tetragonal MgCdPb2O4 (P4mm, no. 99) by DFT (LDA) => atomic volume 16.1 A^3/atom